Simulation summary

Compound, Symmetry, Functional, ΔEf [eV per atom]
hexagonal ordered TaAs0.5P0.5, P-6m2, GGA-PBEsol, -0.82
rhombohedral NaInF2, R-3m, r2SCAN meta-GGA, -2.37
cubic Mg3PbS4, Pm-3m, PET-OMAD-S (machine-learned potential), -1.12
trigonal MoVC2, P-3m1, r2SCAN meta-GGA, -0.15